DFT results

We ran HSE06 on AgBrHgO in P21/c and found that its calculated minimum direct energy gap is 2.00 eV.